rev-vdW-DF2 gives the band of the scissor of NH2 bonded to Si (3 modes per cell) at the reacting site before the step N-H* + SiMe3(NMe2) → N-SiMe3* + HNMe2 on 2×1-reconstructed (100) face of silicon with each row consisting of identically oriented NH$_2$–Si–Si–H dimers (1.2 nm² supercell) (remark: not checked against measurements) an out-of-plane IR intensity per cell of 29 km/mol.